r²SCAN gives an unsaturated bond on a Si atom bonded to three other Si atoms, close to the interface of HfO2 on Si(001) (0.7 Å into the Si from interface 2, the lower (001) face of Si against HfO2, total charge 0, reaction: Si• + H2S → Si-SH + H) (remark: one path at one site in one model; a route with other bond changes is lower; the released atom ends up bonded, not free; not checked against measurements) a barrier height for the reverse reaction of 0.97 eV. a mean-field microkinetic model on RPBE//rev-vdW-DF2 (worse than guessing on published processes) predicts that thermal (non-plasma) ALD of NiSi on Ni/Si-terminated NiSi(010), b < a < c, using Ni(Me-amd)2 and then SiH3N(CH3)2 (doses: 10 Pa for 2 s then 100 Pa for 10 s, with 5 s purges, Me-amd: N,N'-dimethylacetamidinate) (remark: this model missed its lab check; may include a sideways shift of the top layer, which this method favours; growth from the precursor alone may be false; the precursor already loosens a ligand as it lands; the model has no sink for the precursor's carbon, so any that stays limits growth; saturation is unsure, as dense layers rebuild the surface; unlimited, CVD-like growth from an endless supply of gas, off the film's composition, with solid C favoured) has a net number of Ni atoms deposited per unit area per cycle at 400 °C of 9000 atoms/nm² and a net number of Si atoms deposited per unit area per cycle at 400 °C of 3400 atoms/nm².